Simulation summary

We ran transition-state theory on optB88-vdW//r2SCAN+rVV10 on Hf(NO3)4 adsorbed on a full inhibitor layer of aniline (bound by aniline + OH* → C6H6N* + H2O; 4.2 per nm²), less one molecule per cell, on amorphous HfO2 film surface with an areal OH density of 6.7/nm² (1.19 nm² cell) (remark: not checked against measurements; one patch of a glass that a learned potential made; with estimated vibrations) and found that its Arrhenius activation energy for molecular desorption (250 °C) is 0.87 eV, its common logarithm of k_des in s⁻¹ for the molecularly adsorbed species leaving intact at 150 °C is 7.2, its common logarithm of k_des in s⁻¹ for the molecularly adsorbed species leaving intact at 250 °C is 9.2 and its common logarithm of k_des in s⁻¹ for the molecularly adsorbed species leaving intact at 350 °C is 10.6.